Calculated properties

SiH(NH2) insertion into H3CH2Si-Cl | MP2 (Psi4, basis: jun-cc-pV(Q+d)Z) | binding energy of the complex 12.01 kJ/mol | insertion barrier 28.32 kJ/mol | reaction energy -165.38 kJ/mol